Simulation summary

amorphous SiO₂ with an OH coverage of 4.1 nm⁻², etch step (*O)3Si(OH) + HF(g) → (*O)3SiF + H2O(g) (HF replacing OH), site with one Si atom initially bonded to four O atoms (1.60, 1.63, 1.64, 1.64 Å), 1.45 nm² surface cell
functional: RPBE//r2SCAN+rVV10
remark: r2SCAN+rVV10 missed its lab check on barriers; one patch of a glass that a learned potential made; one site of one small amorphous model; the surface is metastable, as it has a lower form
Ea from the adsorbed state: 1.31 eV

Si(110) surface with each topmost Si atom bonded to one F atom, etch step Cl2(g) → Cl (on a further Si and its neighbour Si) + Cl (on the site's own Si), with the surface's Si-Si parted (the first reaction of Cl2 near the Si-Si chain bond of (*Si)(*SiF)2SiF), cell area 1.25 nm²
functional: HSE06-D3(BJ)//r2SCAN+rVV10
remark: r2SCAN+rVV10 missed its lab check on barriers; a higher saddle may lie on the way; another bond may react more easily
Ea (from the adsorbed state): 1.03 eV
transition-state energy relative to the separated reactants: 0.80 eV
ΔE‡_rev: 1.67 eV
overall activation barrier ΔE‡ (largest uphill difference between any state and a subsequent one): 1.03 eV

β-Si₃N₄(0001), surface coverage 6.0 NH₂ nm⁻² and 6.0 NH nm⁻², reaction CoCp(CO)2 → Co(C5H5)(CO)* + CO (neutral ligand's displacement), 1.50 nm² supercell
functional: RPBE//r2SCAN+rVV10
remark: not checked against measurements; a spin crossing wasn't calculated; its electronic state is in doubt
Ea from the adsorbed state: 1.77 eV
transition-state energy relative to the separated reactants: 2.01 eV
reverse barrier height with respect to the products in their adsorbed state: 0.15 eV

otherwise H-passivated Ge(111) surface, reaction I* + H* → HI(g) (recombinative desorption) at two neighbouring top atoms (Ge-I and Ge-H), 1.25 nm² supercell
functional: r2SCAN+rVV10
remark: this method missed its lab check on barriers; no saddle was found
forward reaction barrier, Ea,fwd: 2.73 eV

α-Al₂O₃(0001) hydroxylated to 15.3 bridging OH/nm², reaction O-H* + GeF4 → O-GeF3* + HF (first ligand exchange), cell area 1.37 nm²
functional: r2SCAN+rVV10
remark: this method missed its lab check on barriers
ΔE‡ from an intermediate: 0.54 eV
transition-state energy relative to the separated reactants: -1.14 eV
Eb,rev from an intermediate state: 0.36 eV